Simulation summary

compound  symmetry  functional  result  observed
AgTa2O6  P4/mmm  r2SCAN  free-carrier plasma energy without interband screening 1.52 eV; lowest bare plasma energy over all polarisations 0.75 eV; lowest plasmon energy 0.96 eV; above-plasmon transparency window width 0.00 eV; percentage of solar radiation absorbed by an opaque slab 83 %; daylight transmittance of a 10 nm film 89 %  -
Mg3Pt2Cu  Cmmm  r2SCAN  plasma energy ħω_p 6.93 eV; r.m.s. Fermi speed 9.72 ×10⁵ m/s; ρ0 × λ 10.5 ×10⁻¹⁶ Ω m²; smallest principal plasma frequency 6.87 eV; maximum plasma frequency 7.00 eV; resistivity × MFP along the best axis 10.1 ×10⁻¹⁶ Ω m²  -
C9H19ClN2O2S2Si  Pc  r²SCAN+rVV10  Bader partial charge averaged over Cl sites -0.79 e  -
K2AgI4  P21/m  r²SCAN+rVV10  plasma energy ħω_p 2.55 eV; r.m.s. Fermi speed 10.3 ×10⁵ m/s; ρ0 × λ 77.4 ×10⁻¹⁶ Ω m²; smallest principal plasma frequency 0.04 eV; maximum plasma frequency 4.42 eV; resistivity × MFP along the best axis 25.8 ×10⁻¹⁶ Ω m²  -
CsOsCl6  R-3m  r²SCAN+rVV10  formation energy per atom -1.17 eV atom⁻¹  -
LiPbF3  R3c  r2SCAN  volume per atom 12.3 A^3/atom  -
TiZnSn  Amm2  r2SCAN  PDOS(EF) of titanium 3d orbitals per eV per atom of Ti 0.99; PDOS(EF) of zinc 3d orbitals per eV per atom of Zn 0.009; PDOS(EF) of tin 5s orbitals per eV per atom of Sn 0.014; PDOS(EF) of tin 5p orbitals per eV per atom of Sn 0.14  -
InI2  Pnna  r²SCAN + SOC  spin splitting of the valence band 0.00 meV; valence-band spin-splitting constant 0.00 eV Å; energy separation of the spin-split conduction bands 0.00 meV; spin-splitting strength α in the conduction band 0.00 eV Å  -
La3Mg2Zn7  R-3m  r2SCAN  real permittivity ε′ at 633 nm -6.7; imaginary permittivity ε″ at 633 nm 19  -
KRh(SO4)2  C2/m  r2SCAN  electron DOS effective mass 7.8 m₀; effective DOS Nc (T = 300 K) 5.4e+20 cm⁻³; energy separation to the next conduction band 0.40 eV; effective mass of holes 3.7 m₀; valence band DOS mass 11 m₀; 300 K effective density of valence-band states NV 9.4e+20 cm⁻³  -
Mg3(OH)2F4  Pnnm  r2SCAN  first-neighbor distance r(O–H) 0.96 angstrom; first-neighbor distance r(Mg–F) 1.99 angstrom; first-neighbor distance r(Mg–O) 2.00 angstrom  -
Ca2Mg3Pt2In  Cm  r2SCAN  Fermi-level DOS including spin-orbit effects 0.52 per eV per atom  -
MgPd4PtSb  P4/mmm  r2SCAN  elastic constant C11 196 GPa; elastic constant C12 115 GPa; elastic constant C13 131 GPa; elastic constant C33 197 GPa; elastic constant C44 78.5 GPa; elastic constant C66 67.4 GPa  -
Ba2Pd2Sb  C2/c  r²SCAN+rVV10  450 nm reflectance 41 %; 550 nm reflectance 41 %; 633 nm reflectance 44 %; 650 nm reflectance 44 %  -
Zr8C3Sb2N3  P-3m1  r2SCAN  free-carrier plasma energy without interband screening 3.79 eV; lowest bare plasma energy over all polarisations 2.44 eV; lowest plasmon energy 16.22 eV; −ε′/ε″ (633 nm) 0.40; percentage of solar radiation absorbed by an opaque slab 39 %; daylight transmittance of a 10 nm film 29 %  -
NiPd2Sb2  Ibam  r2SCAN  calculated band gap Eg 0.00 eV  -
La4AsTe3  Cmmm  r²SCAN+rVV10  plasma energy ħω_p 3.12 eV; r.m.s. Fermi speed 4.87 ×10⁵ m/s; ρ0 × λ 26.2 ×10⁻¹⁶ Ω m²; smallest principal plasma frequency 3.02 eV; maximum plasma frequency 3.18 eV; resistivity × MFP along the best axis 25.3 ×10⁻¹⁶ Ω m²  -
Ca5Pt2Au2  Cmce  r2SCAN  optical absorption per unit volume of a small spherical particle in water between 400 and 700 nm 32 μm²/μm³; optical absorption per unit volume of a small spherical particle in water between 700 and 1350 nm 7.2 μm²/μm³  -
Mg8Pd2Pt  Immm  r2SCAN  formation energy per atom -0.49 eV atom⁻¹  -
Ti2CuGe2  C2/m  r2SCAN  calculated band gap Eg 0.00 eV  -
C10H7ClO  Pna2_1  r²SCAN+rVV10 shifted to the HSE06 gap  lowest photon energy with direct absorption coefficient α_dir ≥ 1 μm⁻¹ 3.38 eV; calculated blueshift of the absorption onset from the bandgap 0.02 eV; lowest photon energy with direct absorption coefficient α_dir ≥ 10 μm⁻¹ 3.54 eV; direct-transition absorption coefficient α(589 nm) 0.00 per μm; ideal solar cell efficiency η (thickness L = 0.5 μm, direct absorption) 1.8 %  -
CoAuGe2  R-3m  r2SCAN  Im ε_inter at ħω = 0.5 eV 53; Im ε_inter at ħω = 0.75 eV 38; Im ε_inter at ħω = 1 eV 21; Im ε_inter at ħω = 1.25 eV 23; Im ε_inter at ħω = 1.5 eV 21; Im ε_inter at ħω = 2 eV 18  -
KNF5  C2/m  r²SCAN+rVV10 shifted to the HSE06 gap  long-wavelength index of refraction 1.44; high-frequency relative permittivity 2.07; index of refraction at 589 nm 1.46; long-wavelength Δn 0.268; double refraction for 589 nm light 0.304; Abbe number Vd 32  -
RbKP3  Fmmm  r²SCAN+rVV10  electron effective mass along the c axis 0.36 m₀; me* along b 1.0 m₀; a-axis electron effective mass 2.1 m₀  -
C10H7Br2NO2  P-1  r²SCAN+rVV10  elastic constant C45 0.8 GPa; elastic constant C46 -0.1 GPa; elastic constant C56 2.0 GPa  -
LaSc2Zn9  R-3m  r2SCAN  color coordinate L* 78; CIE 1976 a* coordinate 3; b* (CIELAB color) 3; colour coordinate C* (CIELAB) 4  -
Ba2BiCu3O6  P4/mmm  r²SCAN+U  energy above the ground-state hull 38 meV per atom; ρ 7.05 g/cm³; spin-orbit-corrected formation energy per atom -1.585 eV atom⁻¹  -
Cs2CdSnSe4  I-42m  r²SCAN+rVV10  energy above the ground-state hull 0.0 meV per atom; cohesive energy per atom 3.17 eV atom⁻¹; ρ 5.15 g/cm³; spin-orbit-corrected formation energy per atom -1.021 eV atom⁻¹  -
FePt  Pmma  r²SCAN + SOC  MAE/V 3.46 MJ/m³; magnetic anisotropy energy (MAE) 0.60 meV per magnetic atom; μ₀H_a 5.8 T; magnetic hardness parameter √(K/(μ₀M_s²)) 1.38; theoretical (BH)_max 453 kJ/m³; spin contribution to the magnetization 1.51 T  FePt (L1_0, P4/mmm): saturation magnetisation 1.433 T (298 K); FePt (P4/mmm): magnetic anisotropy constant 6.6 MJ/m³ (298 K)
PbBiSbO6  P-31c  r2SCAN  electric field gradient Vzz at Pb 19.0 ×10²¹ V/m²; Pb-site field-gradient asymmetry parameter 0.00; electric field gradient Vzz at Bi -4.36 ×10²¹ V/m²; Bi-site field-gradient asymmetry parameter 0.00; unsigned quadrupole coupling constant (QCC) of Bi 44.5 MHz; highest zero-field quadrupole resonance frequency of the Bi nuclei 7.42 MHz  -
rutile-type CaBr2  -  r²SCAN+rVV10 shifted to the HSE06 gap  ordinary-ray index of refraction at a wavelength of 589 nm 1.76; index of refraction along c at a wavelength of 589 nm 1.79  -
Gd7RuI12  R-3  r²SCAN+rVV10  volume dependence of the magnetic moment, ∂ln m/∂ln V 0.02; hydrostatic bulk modulus 23.4 GPa  -